Computed values

monoclinic RbCu2F7 (space group C2/c)
functional: DFT (r2SCAN)
formation energy from the elements: -1.92 eV per atom